First-principles data

Crystal; System; Method; Remark; Eel(TS3, Si–O forming) − Eel(separated reactants) [kJ mol⁻¹]
the aqueous cleavage of the Si-N bond of Si(NH2)F2-N(SiH3)2 (a cluster model of silicon nitride) by HO2⁻ (keeping its O-O bond); 3 further explicit waters, etchant at 1 mol/L, associative path; ωB97M-V/SMD//B3LYP-D4; "this method missed its lab check; the vibrations don't confirm a saddle"; -71.1